Simulation summary

## χ-WCo₃, platinum replacing cobalt (PtCo), 1 out of 18
r2SCAN meta-GGA results
remark: doubtful: it includes the strain energy of another functional's geometry
substitution energy: -0.4 eV

## Ti₂NbCN₂ (I4mm, tetragonal), neutral titanium-site vacancy (VTi) (next to 1 C and 5 N), 54-atom simulation cell, with respect to the elemental phases
MACE-MPA-0 (machine-learned potential) results
defect formation energy: 4.0 eV

## Y₄PtIn₃(110) (P4/mmm, tetragonal), 10.0 Å thin film
r2SCAN meta-GGA results
remark: doubtful
density of states within about 0.2 eV of the Fermi level: 0.595 states/eV per atom

## RuCo₆(10-11) (R-3, rhombohedral), 4.1 Å thin film
r2SCAN+rVV10 results
work function: 4.4 eV

## MgSc₃Fe₂(110) (P4/mmm, tetragonal), 4.4 Å thin film
r2SCAN meta-GGA results
work function: 2.8 eV

## MoCo₈(001) (I4/mmm, tetragonal), 3.5 Å thin film
DFT (PBEsol) results
mean distance to the nearest neighbour: 2.324 Å
distance between the film's outermost nuclei: 1.637 Å
shortest distance between two atoms: 2.307 Å

## In₂Ga₄Te₃S₃, 2D form
r2SCAN meta-GGA results
lattice constant a: 3.942 Å
lattice constant b: 22.75 Å
height between the outermost atoms: 5.565 Å

## RbFeO6I (P312), (11-20) surface, 10.1 Å film
r2SCAN+rVV10 results
remark: doubtful: the run may have ended in a false, metastable or unconverged electronic or spin state
electron affinity: 6.1 eV

## CaOBr, chlorine replacing bromine (ClBr) in a sheet, 1 out of 8
SG4 results
calculated widest gap near the Fermi level: 3.095 eV
calculated gap between filled and empty levels: 3.095 eV

## HfTiNi₂Si₂(11-20) (R3m, rhombohedral), 4.0 Å thin film
HSE06 hybrid DFT results
remark: doubtful: it includes the strain energy of another functional's geometry
surface energy: 2.4 J/m2

## HfTaGe (I4/mmm), Zr substituting for Hf, 10% Zr
HSE06 hybrid DFT results
density of states within about 0.4 eV of the Fermi level: 0.342 states/eV per atom

## AlTaSe₃S (C2/m, monoclinic)
HSE06+D3(BJ) results
density of states within about 0.4 eV of the Fermi level: 0.092 states/eV per atom

## Ag₂HgBr₄ (I-4, tetragonal)
DFT (PBEsol) results
bulk modulus: 12 GPa

## TiHf2NbO8 (Cmmm), neutral O vacancy (next to 2 Hf and 1 Ti), 24-atom cell
r2SCAN meta-GGA results
net spin moment of the cell: 2 μB
largest spin moment on one atom: 0.676 μB

## Cd₂Hg₈S₅Se₅ (P1, triclinic)
HSE06 hybrid DFT results
calculated widest gap near the Fermi level: 0.369 eV
calculated gap between filled and empty levels: 0.369 eV

## CaIrNiP₂ (I-4m2, tetragonal)
PET-OMat-S (machine-learned potential) results
lowest optical phonon at the zone centre (negative if imaginary): 87.03 cm⁻¹

## La2FeIr4Ge3 (P-4m2), neutral Ar interstitial, 30-atom cell, from the pure elements
r2SCAN meta-GGA results
remark: not the ground state
defect formation energy: 7.6 eV

## Pd₅AuAl₆ (P2/m, monoclinic)
DFT (PBEsol) results
density of states within about 0.4 eV of the Fermi level: 0.276 states/eV per atom
shear modulus (Hill average): 53.28 GPa
Young's modulus (Hill average): 144.4 GPa
Poisson's ratio (Hill average): 0.355
longitudinal speed of sound in a polycrystal: 5.256 km/s
transverse speed of sound in a polycrystal: 2.491 km/s

## Sc5In3N8 (R3m), Ti substituting for In (site 1 of 3), 1 in 9
HSE06 hybrid DFT results
calculated gap between filled and empty levels: 0.000 eV

## Nb₅Ru (P4/mmm, tetragonal), neutral niobium-site vacancy (VNb) (site 1 of 3), Nb-rich case, periodic cell with 24 atoms
PET-MAD-S 1.6 (machine-learned potential) results
defect formation energy: 2.7 eV

## Pd₂Au (I4/mmm, tetragonal), neutral boron interstitial (Bᵢ), Pd-rich case, periodic cell with 27 atoms
r2SCAN meta-GGA results
remark: doubtful
defect formation energy: -0.9 eV

## Ag₈Al₃ (C2/m, monoclinic)
rev-vdW-DF2 results
remark: doubtful: it includes the strain energy of another functional's geometry
energy of formation: -0.1 eV/atom

## Fe₅Sb₄(110) (I4/m, tetragonal), 6.5 Å thin film
PET-OMat-S (machine-learned potential) results
surface energy: 0.4 J/m2

## NbPd(101) (P4/mmm, tetragonal), 13.8 Å thin film
SCAN+rVV10 results
surface energy: 2.4 J/m2

## GaAl₃N₂P₂(010) (Cm, monoclinic), 3.5 Å thin film
DFT-LDA results
ionization energy: 5.7 eV

## MoRu₂(110) (C2/m, monoclinic), 7.8 Å thin film
r2SCAN meta-GGA results
surface energy: 3.1 J/m2

## WIr₂Ga, (110)-oriented slab, thickness ≈ 10 Å, Sn substituted for the outermost Ga
DFT-LDA results
density of states within about 0.2 eV of the Fermi level: 0.601 states/eV per atom

## LaScAgGa(110) (F-43m, cubic), 12.6 Å thin film
r2SCAN+SOC results
surface energy: 0.9 J/m2

## FePt2Ni (I-4m2), (100) surface, 7.4 Å film
HISS results
net moment: 1.2 μB/atom

## 2H-NbS2 (P63/mmc), P substituting for S, 25% P
rVV10 results
density of states within about 0.4 eV of the Fermi level: 0.531 states/eV per atom

## TaMoNiAl(110) (F-43m, cubic), 8.7 Å thin film
r2SCAN meta-GGA results
density of states within about 0.2 eV of the Fermi level: 0.679 states/eV per atom

## La2Ir4CuSi3 (P-4m2), neutral Ir vacancy (site 1 of 3), 30-atom cell
HSE06 hybrid DFT results
density of states within about 0.4 eV of the Fermi level: 0.436 states/eV per atom